DFT results

Fe$_{2}$Ti$_{3}$W(PO$_{4}$)$_{6}$ in P1, #1 was studied in r2SCAN+U, where its absolute local spin moment on Fe including SOC equals 3.52 μB, its absolute local spin moment on W including SOC equals 1.41 μB and its net spin moment with SOC equals 4.04 μB per formula unit.
RbCa$_{2}$NpBr$_{8}$ in P2/m, #10 was studied in r2SCAN+U, where its absolute local spin moment on Np including SOC equals 3.65 μB and its net spin moment with SOC equals 3.89 μB per formula unit.
Ta$_{3}$CoGa$_{2}$C in Fd$\bar{3}$m, #227 was studied in DFT-r2SCAN, where its absolute local spin moment on Co including SOC equals 0.28 μB.
CrAu$_{6}$Ga in Fmmm, #69 was studied in DFT-r2SCAN, where its absolute local spin moment on Cr including SOC equals 3.64 μB.
Within DFT-r2SCAN, BiCu$_{2}$RuO$_{6}$ in C2/c, #15 is found to have an absolute local spin moment on Cu including SOC of 0.47 μB, an absolute local spin moment on Ru including SOC of 1.29 μB and a net spin moment with SOC of 0.99 μB per formula unit.
Within r2SCAN+U, NaPu2F8 in P-1 is found to have an absolute local spin moment on Pu including SOC of 3.86 μB and a net spin moment with SOC of 8.69 μB per formula unit.
Within DFT-r2SCAN, Li$_{3}$PuTi$_{2}$Se$_{6}$ in C2/m, #12 is found to have an absolute local spin moment on Pu including SOC of 4.49 μB, an absolute local spin moment on Ti including SOC of 0.93 μB and a net spin moment with SOC of 6.84 μB per formula unit.
Within DFT-r2SCAN, KTl2ReF8 in P2/m is found to have an absolute local spin moment on Re including SOC of 0.87 μB.
Within DFT-r2SCAN, Ni$_{5}$AuSe$_{8}$ in F$\bar{4}$3m, #216 is found to have an absolute local spin moment on Ni including SOC of 0.57 μB and a net spin moment with SOC of 1.61 μB per formula unit.
CsTl$_{2}$MoBr$_{8}$ in P2/m, #10 was studied in r2SCAN+U+rVV10, where its absolute local spin moment on Tl including SOC equals 0.17 μB and its absolute local spin moment on Mo including SOC equals 2.14 μB.
Within DFT-r2SCAN, VRh$_{2}$Pt$_{8}$ in C2/m, #12 is found to have an absolute local spin moment on V including SOC of 1.00 μB, an absolute local spin moment on Rh including SOC of 0.52 μB, an absolute local spin moment on Pt including SOC of 0.15 μB and a net spin moment with SOC of 1.04 μB per formula unit.
Within DFT-r2SCAN, Co$_{2}$Pt in C2/m, #12 is found to have an absolute local spin moment on Co including SOC of 2.11 μB, an absolute local spin moment on Pt including SOC of 0.37 μB and a net spin moment with SOC of 4.35 μB per formula unit.
Sr$_{2}$CaNpO$_{6}$ in P2$_{1}$/c, #14 was studied in DFT-r2SCAN, where its absolute local spin moment on Np including SOC equals 0.94 μB and its net spin moment with SOC equals 0.95 μB per formula unit.
Ra$_{2}$NiCoS$_{4}$ in P4mm, #99 was studied in DFT-r2SCAN, where its absolute local spin moment on Ni including SOC equals 1.26 μB, its absolute local spin moment on Co including SOC equals 2.25 μB and its net spin moment with SOC equals 0.05 μB per formula unit.
Within DFT-r2SCAN, MgMnIr2 in P4/mmm is found to have an absolute local spin moment on Mn including SOC of 3.56 μB.
Am$_{2}$(CO$_{3}$)$_{2}$(C$_{2}$O$_{4}$)·2H$_{2}$O in Amm2, #38 was studied in DFT-r2SCAN, where its absolute local spin moment on Am including SOC equals 5.40 μB and its net spin moment with SOC equals 5.84 μB per formula unit.
Na$_{2}$PbNpF$_{8}$ in Pmmm, #47 was studied in DFT-r2SCAN, where its absolute local spin moment on Np including SOC equals 2.49 μB and its net spin moment with SOC equals 2.89 μB per formula unit.
Cs2CoU3O12 in R-3m was studied in r2SCAN+U, where its absolute local spin moment on Co including SOC equals 1.05 μB.
Within DFT-r2SCAN, NaCu$_{2}$U$_{2}$S$_{6}$ in P$\bar{1}$, #2 is found to have an absolute local spin moment on U including SOC of 1.46 μB and a net spin moment with SOC of 2.79 μB per formula unit.
Ra$_{2}$UO$_{3}$N in Immm, #71 was studied in DFT-r2SCAN, where its absolute local spin moment on U including SOC equals 0.88 μB.
Cs$_{2}$PaUO$_{6}$ in Fm$\bar{3}$m, #225 was studied in DFT-r2SCAN, where its absolute local spin moment on U including SOC equals 0.86 μB and its net spin moment with SOC equals 0.94 μB per formula unit.
Within r2SCAN+U, SrNiIrO6 in P312 is found to have an absolute local spin moment on Ir including SOC of 0.96 μB and an absolute local spin moment on O including SOC of 0.18 μB.
AuCrS4 in P2/m, no. 10 was studied in DFT-r2SCAN, where its absolute local spin moment on Cr including SOC equals 2.73 μB.
NbFeRuSn in F$\bar{4}$3m, #216 was studied in DFT-r2SCAN, where its absolute local spin moment on Fe including SOC equals 2.37 μB and its absolute local spin moment on Ru including SOC equals 0.21 μB.
Within DFT-r2SCAN, Ce$_{2}$Hf$_{2}$O$_{5}$Se$_{2}$ in I4/mmm, #139 is found to have an absolute local spin moment on Ce including SOC of 0.95 μB and a net spin moment with SOC of 1.98 μB per formula unit.
TlRu(SO$_{4}$)$_{2}$ in C2/m, #12 was studied in DFT-r2SCAN, where its absolute local spin moment on Ru including SOC equals 0.61 μB.
CsCrSn$_{2}$Br$_{8}$ in P$\bar{1}$, #2 was studied in r2SCAN+U+rVV10, where its absolute local spin moment on Cr including SOC equals 2.90 μB.
Ra$_{2}$VF$_{6}$ in P2$_{1}$/c, #14 was studied in r2SCAN+U, where its absolute local spin moment on V including SOC equals 2.23 μB and its net spin moment with SOC equals 3.00 μB per formula unit.
Mn$_{2}$Pt$_{5}$Sn in Pbam, #55 was studied in DFT-r2SCAN, where its absolute local spin moment on Mn including SOC equals 4.16 μB.
Within DFT-r2SCAN, RbTlOsF6 in P312, no. 149 is found to have an absolute local spin moment on Os including SOC of 0.94 μB.
Within r2SCAN+rVV10, NpCl$_{4}$F in I4/m, #87 is found to have an absolute local spin moment on Np including SOC of 1.86 μB.
Ba$_{3}$CuSb$_{2}$O$_{9}$ in Cmc2$_{1}$, #36 was studied in DFT-r2SCAN, where its absolute local spin moment on Cu including SOC equals 0.65 μB.